Calculations on an O-for-N substitution (site 1 of 2) in CaSiN₂ in Pna2₁ (1 in 16) with DFT (r2SCAN) yield a lattice constant a of 5.403 Å, a lattice constant b of 7.119 Å, a lattice constant c of 5.194 Å, a mean distance from the doped site to its 2 nearest neighbours of 1.751 Å and a change in volume per atom of 0.797 %.

Calculations on a neutral missing S atom (next to 6 Sr) in RaSr₂S₃ in P3̄m1 (24-atom cell) with MGGAC yield a net spin moment of the cell of 0.005 μB and a largest spin moment on one atom of 0.000 μB.

Calculations on a Bi-for-Sn substitution in Sn₂WMo₂S₁₀ in P1 (1 in 4) with DFT (LDA) (remark: doubtful: it includes the strain energy of another functional's geometry) yield a substitution energy of 0.60 eV.

Calculations on YScRuAg in P4mm with DFT (PBEsol) yield a calculated band gap of 0.00 eV.

Calculations on CoPt₂Ni₄ in R3m with EAM (force field) yield a lowest optical phonon at the zone centre (negative if imaginary) of 40.77 cm⁻¹.

Calculations on AgIBr₂ in C2/m with DFT (PBEsol) (remark: doubtful) yield a mean electron effective mass of 0.35 electron masses.

With DFT (r2SCAN), we obtain for the (001) BaHfSe₃ surface in Cmcm (7.8 Å film) an electron affinity of 3.20 eV.

Calculations on MnRe₅Cd₂Ge₄ in Cmmm with DFT (r2SCAN) (remark: not the ground state) yield a density of states within about 0.4 eV of the Fermi level of 0.541 states/eV per atom, a spin polarisation near the Fermi level of -12.72 %, a shear modulus (Hill average) of 83.46 GPa, a Young's modulus (Hill average) of 214.4 GPa, a largest spin moment on one atom of 3.696 μB and a Poisson's ratio (Hill average) of 0.285.

With v2-sregTM, we obtain for the (100) surface of Pd5Au2Sb in I4/mmm (10.2 Å film) a work function of 4.88 eV.

With hybrid DFT (HSE06), we obtain for the (010) ZnWO₄ surface in P2₁/c (4.7 Å film) a mean distance to the nearest neighbour of 1.831 Å, a distance between the film's outermost nuclei of 4.077 Å and a shortest distance between two atoms of 1.782 Å.

With DFT (r2SCAN), we obtain for a Sb-for-P substitution (site 2 of 3) in Al₅P₃As₂ in Cm (1 in 15) a calculated widest gap near the Fermi level of 1.719 eV and a calculated gap between filled and empty levels of 1.719 eV.

Calculations on the (110) Cs₂Pt₃Te₄ surface in Fmmm (9.0 Å film) with hybrid DFT (HSE06) yield a calculated band gap of 0.00 eV.